compound & system & functional & remark & average cant angle of the tails, measured from the surface normal [°] \\
\hline
bare Ta(110) substrate & ordered monolayer of the thiol C7H8S (R-SH → RS* + ½ H2, R = benzyl), molecules packed at 5.21 per nm², 2 to a cell & rev-vdW-DF2 & this kind of calculation missed its lab check; such tilts were far too large & 29.5 \\
uncoated TiN(100) substrate & ordered monolayer of the carboxylic acid C7H5F9O2 (R-COOH → RCOO* + ½ H2, R = 1H,1H,2H,2H-perfluorohexyl), molecules packed at 3.2 per nm², 2 to a cell & rev-vdW-DF2 & this kind of calculation missed its lab check; such tilts were far too large & 51 \\